DFT results

| Compound | System | Method | Remark | Gibbs free energy increase at 25 °C between the two points that define the ωB97M-V barrier [kJ/mol] |
|---|---|---|---|---|
| the aqueous cleavage of the Si-As bond of SiH2(OH)-AsH2 (a cluster model of arsenic-doped silicon) by OH⁻ with N(CH3)4⁺ | 3 further explicit waters, etchant at 1 mol/L, its parts already together, associative path | B3LYP-D4/C-PCM | this method missed its lab check | 70.9 |
| oxidative attack of the ClO⁻ ion in water on the Si–Si bond of SiH2-Si at a (100)-type edge of the hydrogen-terminated Si10 cage model of silicon | 3 extra explicit H2O, [etchant] = 1 M, multistep oxidation pathway | B3LYP-D4/C-PCM | this method missed its lab check; only the oxidant's O transfer was searched, and its Cl transfer may be much faster | 58.6 |
| H3PO4-induced rupture of the Si-O linkage in the Si(C6H5)(OH)2-OSiH3 cluster (a model of a low-k film or a silane monolayer) in aqueous solution | explicit solvation by 3 further H2O, 1 mol dm⁻³ etchant, by an associative mechanism | B3LYP-D4/C-PCM | this method missed its lab check | 70.1 |
| the aqueous cleavage of the Ge-O bond of Ge(OH)3-OGe(OH)3 (a cluster model of GeO2) by H3PO4 | 6 further explicit waters, etchant at 1 mol/L, associative path | B3LYP-D4/C-PCM | this method missed its lab check; B3LYP-D4 and ωB97M-V disagree, so the saddle may be misplaced | 7.5 |
| the aqueous cleavage of the Si-O bond of Si(OH)3-OAl(OH)2(H2O) (a cluster model of a silicate of Al) by acid hydrolysis with H3O⁺ | 3 further explicit waters, etchant at 1 mol/L, associative path | B3LYP-D4/C-PCM | this method missed its lab check; the metal has fewer neighbors than in many solids, so may react far more easily than its film; the metal may hold too few waters; forms with a further bridge, which can be much lower, were left out | 65.9 |
| germanium Ge-Ge bond oxidation (aqueous, oxidizer H2O2, cluster model GeH2(GeH3)-GeH3) | 2 additional explicit water molecules, 1 M etchant, single-step oxidation | B3LYP-D4/C-PCM | this method missed its lab check; ωB97M-V's barriers for Ge and SiGe are far above those from measured etch rates | 156.5 |
| bond-breaking attack by aqueous HF, with H3O⁺ present, on the Ge–O bond of the Ge-silicate model cluster GeF3–OSi(OH)3 | microsolvated by 3 additional H2O, c(preassociated etchant) = 1 mol/L, associative path | B3LYP-D4/C-PCM | this method missed its lab check | 34.6 |
| Ti(OH)3-OTi(OH)3 + NH2OH(aq) (Ti–O cleavage, attack via the etchant's O, TiO2 cluster model) | microsolvated by 3 extra waters, 1 mol/L etchant, metal binds the entering ligand first | B3LYP-D4/C-PCM | this method missed its lab check; the metal has fewer neighbors than in many solids, so may react far more easily than its film; the metal may hold too few waters; ωB97M-V's barriers on metals are below measured ones; forms with a further bridge, which can be much lower, were left out | 35.6 |
| Si(OSiH3)2(SiH3)-H + HF2⁻ (Si-H cleavage in water, Si native oxide cluster model) | explicit solvation by 3 further H2O, 1 mol dm⁻³ etchant, by an associative mechanism | B3LYP-D4/C-PCM | this method missed its lab check | 77.7 |
| attack of H3PO4(aq) that breaks the Si–N bond of Si(OH)3-NH2 (a cluster representing silicon nitride) | no explicit water beyond the model, etchant concentration 1 mol·L⁻¹, associative mechanism | B3LYP-D4/C-PCM | this method missed its lab check; ωB97M-V's Si-N barriers are far below those from measured etch rates | 18.3 |
| oxidation of the Si–C bond in Si(OSiH3)2(OH)-CH3 (a cluster model of a low-k organosilicate dielectric) by aqueous H2SO5 | 3 additional explicit water molecules, 1 M preassociated etchant, stepwise oxidation | B3LYP-D4/C-PCM | this method missed its lab check; B3LYP-D4 and ωB97M-V disagree, so the saddle may be misplaced | 136.5 |
| Al–P bond cleavage in Al(OH)2(H2O)-PH2 (a cluster model of AlP) by OH⁻ in aqueous solution | extra explicit H2O: 3, etchant: 1 mol/L, reaction type: hydrolysis | B3LYP-D4/C-PCM | this method missed its lab check; the metal has fewer neighbors than in many solids, so may react far more easily than its film; the metal may hold too few waters; ωB97M-V's barriers on metals are below measured ones | 44.1 |